{"formula": "amorphous InGaZnO4 quenched at 270 K/ps", "case": "In atom (bonded to 6 O; 2.79 Å from the defect) at interstitial H (charge +1; as a hydroxyl; nearest metals Ga at 2.5 Å, Ga at 2.6 Å, Ga at 2.7 Å, In at 2.8 Å and Zn at 2.8 Å)", "xc": "r2SCAN meta-GGA", "remark": "not checked against measurements; a learned potential made the glass; without the cell's charged background, about 0.2 eV higher per unit of positive charge; with the core hole its sign may differ", "initial-state In 1s binding-energy shift (relative to its element's mean in the defect-free film) [eV]": -0.06, "initial-state In 1s binding-energy shift (relative to the same atom without the defect) [eV]": 0.18}
{"formula": "In-Zn-O in the amorphous phase (In:Zn at. ratio 1:2)", "case": "In atom (neighbours O at 2.03, 2.12, 2.18 and 2.24 Å; H at 1.86 Å; nearest metal Zn at 2.83 Å; 1.86 Å from the defect) at an O vacancy holding one H (charge +1; as H on metal; the missing O was bonded to 4 In; nearest metals In at 1.9 Å, In at 2.2 Å, In at 2.5 Å, Zn at 2.9 Å and In at 2.9 Å)", "xc": "r2SCAN meta-GGA", "remark": "not checked against measurements; a learned potential made the glass; without the cell's charged background, about 0.2 eV higher per unit of positive charge; with the core hole its sign may differ", "initial-state In 1s binding-energy shift (relative to its element's mean in the defect-free film) [eV]": 0.35, "initial-state In 1s binding-energy shift (relative to the same atom without the defect) [eV]": 0.21}
{"formula": "amorphous In-Ga-Zn oxide (In:Ga:Zn = 3:1:1)", "case": "In atom (bonded to 5 O; to 6 O without the defect; 2.33 Å from the defect) at an O vacancy (charge +2; the missing O was bonded to 3 In; nearest metals In at 2.1 Å, In at 2.2 Å, In at 2.3 Å, In at 3.2 Å and In at 3.3 Å)", "xc": "r2SCAN meta-GGA", "remark": "not checked against measurements; a learned potential made the glass; without the cell's charged background, about 0.2 eV higher per unit of positive charge; with the core hole its sign may differ", "initial-state In 1s binding-energy shift (relative to its element's mean in the defect-free film) [eV]": 0.45, "initial-state In 1s binding-energy shift (relative to the same atom without the defect) [eV]": 0.57}
{"formula": "amorphous In-Ga-Zn oxide (In:Ga:Zn = 1:1:2)", "case": "In atom (bonded to 6 O; 3.97 Å from the defect) at an O vacancy (charge +2; the missing O was bonded to 2 Ga and 1 Zn; nearest metals Ga at 2.1 Å, Zn at 2.4 Å, Zn at 3.1 Å, Ga at 3.2 Å and Zn at 3.5 Å)", "xc": "r2SCAN meta-GGA", "remark": "not checked against measurements; a learned potential made the glass; without the cell's charged background, about 0.2 eV higher per unit of positive charge; with the core hole its sign may differ", "initial-state In 1s binding-energy shift (relative to its element's mean in the defect-free film) [eV]": 0.21, "initial-state In 1s binding-energy shift (relative to the same atom without the defect) [eV]": 0.37}
{"formula": "amorphous In-Ga oxide (In:Ga = 1:5)", "case": "In atom (bonded to 6 O; to 5 O without the defect; 4.00 Å from the defect) at an O vacancy holding one H (charge +1; as H on metal; the missing O was bonded to 3 Ga; nearest metals Ga at 2.0 Å, Ga at 2.2 Å, Ga at 2.7 Å, Ga at 3.0 Å and Ga at 3.3 Å)", "xc": "r2SCAN meta-GGA", "remark": "not checked against measurements; a learned potential made the glass; includes a lasting rearrangement of the glass; without the cell's charged background, about 0.2 eV higher per unit of positive charge; with the core hole its sign may differ", "initial-state In 1s binding-energy shift (relative to its element's mean in the defect-free film) [eV]": 0.29, "initial-state In 1s binding-energy shift (relative to the same atom without the defect) [eV]": 0.06}
{"formula": "In-Zn-O in the amorphous phase (In:Zn at. ratio 5:1)", "case": "In atom (neighbours O at 2.03, 2.15, 2.16, 2.31 and 2.36 Å; H at 1.82 Å; nearest metal Zn at 2.98 Å; 1.82 Å from the defect) at interstitial H (charge -1; as H on metal; nearest metals In at 1.8 Å, In at 2.6 Å, In at 2.7 Å, In at 3.0 Å and In at 3.1 Å)", "xc": "r2SCAN meta-GGA", "remark": "not checked against measurements; a learned potential made the glass; usually not the lowest form at this charge; without the cell's charged background, about 0.2 eV higher per unit of positive charge; with the core hole its sign may differ", "initial-state In 1s binding-energy shift (relative to its element's mean in the defect-free film) [eV]": -0.47, "initial-state In 1s binding-energy shift (relative to the same atom without the defect) [eV]": -0.50}
{"formula": "amorphous In2O3", "case": "In atom (bonded to 5 O; 3.54 Å from the defect) at interstitial H (charge -1; as a hydroxyl; nearest metals In at 2.6 Å, In at 2.7 Å, In at 3.0 Å, In at 3.1 Å and In at 3.2 Å)", "xc": "r2SCAN meta-GGA", "remark": "not checked against measurements; a learned potential made the glass; it may ionize in a larger cell; metals trap two of the electrons, and in HSE06 such forms are almost never as stable as charge +1; includes a lasting rearrangement of the glass; without the cell's charged background, about 0.2 eV higher per unit of positive charge; with the core hole its sign may differ", "initial-state In 1s binding-energy shift (relative to its element's mean in the defect-free film) [eV]": -0.14, "initial-state In 1s binding-energy shift (relative to the same atom without the defect) [eV]": -0.41}
{"formula": "In-Zn-O in the amorphous phase (In:Zn at. ratio 1:1)", "case": "In atom (bonded to 6 O; 3.63 Å from the defect) at interstitial H (charge -1; as H on metal; nearest metals Zn at 1.6 Å, Zn at 1.8 Å, In at 2.6 Å, In at 2.8 Å and Zn at 3.2 Å)", "xc": "r2SCAN meta-GGA", "remark": "not checked against measurements; a learned potential made the glass; usually not the lowest form at this charge; includes a lasting rearrangement of the glass; without the cell's charged background, about 0.2 eV higher per unit of positive charge; with the core hole its sign may differ", "initial-state In 1s binding-energy shift (relative to its element's mean in the defect-free film) [eV]": -0.07, "initial-state In 1s binding-energy shift (relative to the same atom without the defect) [eV]": 0.23}
{"formula": "In-Ga-O in the amorphous phase (In:Ga at. ratio 3:1)", "case": "In atom (bonded to 5 O; to 6 O without the defect; 3.64 Å from the defect) at an O vacancy holding one H (charge +1; as H on metal; the missing O was bonded to 2 In and 1 Ga; nearest metals Ga at 1.8 Å, In at 2.6 Å, In at 2.6 Å, Ga at 2.9 Å and In at 3.6 Å)", "xc": "r2SCAN meta-GGA", "remark": "not checked against measurements; a learned potential made the glass; without the cell's charged background, about 0.2 eV higher per unit of positive charge; with the core hole its sign may differ", "initial-state In 1s binding-energy shift (relative to its element's mean in the defect-free film) [eV]": 0.11, "initial-state In 1s binding-energy shift (relative to the same atom without the defect) [eV]": -0.09}
{"formula": "amorphous oxide with a metal composition of In:Ga:Zn = 2:1:2", "case": "In atom (neighbours O at 2.12, 2.14, 2.20 and 2.38 Å; H at 1.74 Å; nearest metal Zn at 3.10 Å; 1.74 Å from the defect) at an O vacancy holding one H (charge -1; as H on metal; the missing O was bonded to 3 In; nearest metals In at 2.1 Å, In at 2.1 Å, In at 2.2 Å, Ga at 3.3 Å and In at 3.3 Å)", "xc": "r2SCAN meta-GGA", "remark": "not checked against measurements; a learned potential made the glass; metals trap two of the electrons, and in HSE06 such forms are almost never as stable as charge +1; without the cell's charged background, about 0.2 eV higher per unit of positive charge; with the core hole its sign may differ", "initial-state In 1s binding-energy shift (relative to its element's mean in the defect-free film) [eV]": 0.11, "initial-state In 1s binding-energy shift (relative to the same atom without the defect) [eV]": 0.05}
{"formula": "In-Ga-O in the amorphous phase (In:Ga at. ratio 1:1)", "case": "In atom (bonded to 6 O; 3.26 Å from the defect) at an O vacancy (charge +2; the missing O was bonded to 2 In and 1 Ga; nearest metals In at 2.1 Å, Ga at 2.5 Å, In at 2.6 Å, In at 3.2 Å and In at 3.3 Å)", "xc": "r2SCAN meta-GGA", "remark": "not checked against measurements; a learned potential made the glass; includes a lasting rearrangement of the glass; without the cell's charged background, about 0.2 eV higher per unit of positive charge; with the core hole its sign may differ", "initial-state In 1s binding-energy shift (relative to its element's mean in the defect-free film) [eV]": 0.17, "initial-state In 1s binding-energy shift (relative to the same atom without the defect) [eV]": 0.31}
{"formula": "amorphous oxide with a metal composition of In:Ga:Zn = 4:2:3", "case": "In atom (bonded to 6 O; 2.75 Å from the defect) at an O vacancy holding two H (charge +2; as one H on metal and a hydroxyl; the missing O was bonded to 3 In; nearest metals In at 2.0 Å, In at 2.2 Å, In at 2.2 Å, Ga at 3.0 Å and Zn at 3.1 Å)", "xc": "r2SCAN meta-GGA", "remark": "not checked against measurements; a learned potential made the glass; without the cell's charged background, about 0.2 eV higher per unit of positive charge; with the core hole its sign may differ", "initial-state In 1s binding-energy shift (relative to its element's mean in the defect-free film) [eV]": 0.30, "initial-state In 1s binding-energy shift (relative to the same atom without the defect) [eV]": 0.46}
{"formula": "amorphous oxide with a metal composition of In:Ga:Zn = 2:1:3", "case": "In atom (bonded to 6 O; 3.04 Å from the defect) at an O vacancy holding two H (charge 0; as two H on metals; the missing O was bonded to 1 In and 2 Zn; nearest metals Zn at 2.2 Å, In at 2.2 Å, Zn at 2.4 Å, In at 2.9 Å and Zn at 3.2 Å)", "xc": "r2SCAN meta-GGA", "remark": "not checked against measurements; a learned potential made the glass; with the core hole its sign may differ", "initial-state In 1s binding-energy shift (relative to its element's mean in the defect-free film) [eV]": -0.01, "initial-state In 1s binding-energy shift (relative to the same atom without the defect) [eV]": 0.10}
{"formula": "amorphous oxide with a metal composition of In:Ga:Zn = 1:4:1", "case": "In atom (with a share of the trapped electrons; neighbours O at 2.10, 2.12, 2.16 and 2.35 Å; nearest metal Ga at 2.74 Å; 1.77 Å from the defect) at an O vacancy holding one H (charge -1; as H on metal; the missing O was bonded to 1 In and 2 Ga; nearest metals Ga at 1.7 Å, In at 1.8 Å, Ga at 2.3 Å, Ga at 3.2 Å and Ga at 3.3 Å)", "xc": "r2SCAN meta-GGA", "remark": "not checked against measurements; a learned potential made the glass; metals trap two of the electrons, and in HSE06 such forms are almost never as stable as charge +1; without the cell's charged background, about 0.2 eV higher per unit of positive charge; with the core hole its sign may differ", "initial-state In 1s binding-energy shift (relative to its element's mean in the defect-free film) [eV]": 0.01, "initial-state In 1s binding-energy shift (relative to the same atom without the defect) [eV]": 0.29}
{"formula": "amorphous In-Ga-Zn oxide (In:Ga:Zn = 4:1:1)", "case": "In atom (bonded to 5 O; 3.29 Å from the defect) at an O vacancy holding one H (charge +1; as H on metal; the missing O was bonded to 2 In and 1 Ga; nearest metals In at 2.0 Å, In at 2.2 Å, Ga at 2.9 Å, In at 3.3 Å and In at 3.9 Å)", "xc": "r2SCAN meta-GGA", "remark": "not checked against measurements; a learned potential made the glass; includes a lasting rearrangement of the glass; without the cell's charged background, about 0.2 eV higher per unit of positive charge; with the core hole its sign may differ", "initial-state In 1s binding-energy shift (relative to its element's mean in the defect-free film) [eV]": -0.16, "initial-state In 1s binding-energy shift (relative to the same atom without the defect) [eV]": -0.01}
{"formula": "amorphous oxide with a metal composition of In:Ga:Zn = 10:1:1", "case": "In atom (neighbours O at 2.15, 2.18, 2.20, 2.20, 2.28 and 2.32 Å; nearest metal In at 3.18 Å; 3.63 Å from the defect) at interstitial H (charge +1; as a hydroxyl; nearest metals In at 2.5 Å, In at 2.6 Å, In at 2.6 Å, In at 2.9 Å and In at 3.1 Å)", "xc": "r2SCAN meta-GGA", "remark": "not checked against measurements; a learned potential made the glass; without the cell's charged background, about 0.2 eV higher per unit of positive charge; with the core hole its sign may differ", "initial-state In 1s binding-energy shift (relative to its element's mean in the defect-free film) [eV]": -0.04, "initial-state In 1s binding-energy shift (relative to the same atom without the defect) [eV]": -0.22}
{"formula": "amorphous oxide with a metal composition of In:Ga:Zn = 5:1:6", "case": "In atom (bonded to 4 O and 1 H; to 4 O without the defect; 1.88 Å from the defect) at an O vacancy holding two H (charge 0; as two H on metals; the missing O was bonded to 2 In and 1 Ga; nearest metals Ga at 1.8 Å, In at 2.1 Å, Zn at 3.0 Å, In at 3.2 Å and Zn at 3.4 Å)", "xc": "r2SCAN meta-GGA", "remark": "not checked against measurements; a learned potential made the glass; includes a lasting rearrangement of the glass; with the core hole its sign may differ", "initial-state In 1s binding-energy shift (relative to its element's mean in the defect-free film) [eV]": 0.40, "initial-state In 1s binding-energy shift (relative to the same atom without the defect) [eV]": 0.42}
{"formula": "amorphous oxide with a metal composition of In:Ga:Zn = 2:1:1", "case": "In atom (with a share of the trapped electrons; neighbours O at 2.16, 2.18, 2.22 and 2.26 Å; nearest metal In at 2.80 Å; 3.87 Å from the defect) at interstitial H (charge -1; as a hydroxyl; nearest metals In at 2.6 Å, In at 2.7 Å, Zn at 2.8 Å, Ga at 2.8 Å and Zn at 3.2 Å)", "xc": "r2SCAN meta-GGA", "remark": "not checked against measurements; a learned potential made the glass; it may ionize in a larger cell; metals trap two of the electrons, and in HSE06 such forms are almost never as stable as charge +1; without the cell's charged background, about 0.2 eV higher per unit of positive charge; with the core hole its sign may differ", "initial-state In 1s binding-energy shift (relative to its element's mean in the defect-free film) [eV]": -0.07, "initial-state In 1s binding-energy shift (relative to the same atom without the defect) [eV]": -0.17}
{"formula": "In-Zn-O in the amorphous phase (In:Zn at. ratio 2:1)", "case": "In atom (bonded to 6 O; 3.81 Å from the defect) at an O vacancy (charge 0; the missing O was bonded to 3 In; nearest metals In at 1.7 Å, In at 1.8 Å, In at 2.8 Å, In at 3.3 Å and In at 3.7 Å)", "xc": "r2SCAN meta-GGA", "remark": "not checked against measurements; a learned potential made the glass; with the core hole its sign may differ", "initial-state In 1s binding-energy shift (relative to its element's mean in the defect-free film) [eV]": -0.02, "initial-state In 1s binding-energy shift (relative to the same atom without the defect) [eV]": 0.29}
{"formula": "amorphous oxide with a metal composition of In:Ga:Zn = 3:2:1", "case": "In atom (with a share of the trapped electrons; neighbours O at 2.08, 2.20 and 2.32 Å; nearest metal In at 3.14 Å; 1.65 Å from the defect) at an O vacancy (charge 0; the missing O was bonded to 2 In and 1 Ga; nearest metals In at 1.7 Å, In at 1.8 Å, Ga at 2.4 Å, In at 3.0 Å and Ga at 3.4 Å)", "xc": "r2SCAN meta-GGA", "remark": "not checked against measurements; a learned potential made the glass; with the core hole its sign may differ", "initial-state In 1s binding-energy shift (relative to its element's mean in the defect-free film) [eV]": 0.10, "initial-state In 1s binding-energy shift (relative to the same atom without the defect) [eV]": 0.17}
{"formula": "amorphous oxide with a metal composition of In:Ga:Zn = 2:2:1", "case": "In atom (bonded to 6 O; 2.87 Å from the defect) at interstitial H (charge +1; as a hydroxyl; nearest metals Ga at 2.4 Å, Zn at 2.6 Å, In at 2.7 Å, Ga at 2.8 Å and In at 2.9 Å)", "xc": "r2SCAN meta-GGA", "remark": "not checked against measurements; a learned potential made the glass; without the cell's charged background, about 0.2 eV higher per unit of positive charge; with the core hole its sign may differ", "initial-state In 1s binding-energy shift (relative to its element's mean in the defect-free film) [eV]": 0.52, "initial-state In 1s binding-energy shift (relative to the same atom without the defect) [eV]": 0.18}
{"formula": "amorphous oxide with a metal composition of In:Ga:Zn = 3:1:2", "case": "In atom (bonded to 6 O; 3.86 Å from the defect) at an O vacancy holding one H (charge +1; as H on metal; the missing O was bonded to 3 In and 1 Zn; nearest metals Zn at 1.8 Å, In at 2.1 Å, In at 2.5 Å, In at 2.6 Å and Zn at 3.6 Å)", "xc": "r2SCAN meta-GGA", "remark": "not checked against measurements; a learned potential made the glass; without the cell's charged background, about 0.2 eV higher per unit of positive charge; with the core hole its sign may differ", "initial-state In 1s binding-energy shift (relative to its element's mean in the defect-free film) [eV]": -0.29, "initial-state In 1s binding-energy shift (relative to the same atom without the defect) [eV]": 0.17}
{"formula": "amorphous In-Ga-Zn oxide (In:Ga:Zn = 5:1:3)", "case": "In atom (bonded to 6 O; 3.67 Å from the defect) at an O vacancy holding two H (charge 0; as two H on metals; the missing O was bonded to 3 In and 1 Zn; nearest metals In at 2.0 Å, In at 2.5 Å, Zn at 2.5 Å, In at 2.7 Å and In at 2.8 Å)", "xc": "r2SCAN meta-GGA", "remark": "not checked against measurements; a learned potential made the glass; includes a lasting rearrangement of the glass; with the core hole its sign may differ", "initial-state In 1s binding-energy shift (relative to its element's mean in the defect-free film) [eV]": -0.13, "initial-state In 1s binding-energy shift (relative to the same atom without the defect) [eV]": 0.08}
{"formula": "amorphous oxide with a metal composition of In:Ga:Zn = 1:1:4", "case": "In atom (with a share of the trapped electrons; neighbours O at 2.10, 2.20, 2.30 and 2.42 Å; nearest metal Zn at 2.58 Å; 3.84 Å from the defect) at interstitial H (charge -1; as a hydroxyl; nearest metals Zn at 2.4 Å, Zn at 2.5 Å, Ga at 2.5 Å, Ga at 2.8 Å and In at 3.2 Å)", "xc": "r2SCAN meta-GGA", "remark": "not checked against measurements; a learned potential made the glass; it may ionize in a larger cell; metals trap two of the electrons, and in HSE06 such forms are almost never as stable as charge +1; includes a lasting rearrangement of the glass; without the cell's charged background, about 0.2 eV higher per unit of positive charge; with the core hole its sign may differ", "initial-state In 1s binding-energy shift (relative to its element's mean in the defect-free film) [eV]": -0.04, "initial-state In 1s binding-energy shift (relative to the same atom without the defect) [eV]": -0.21}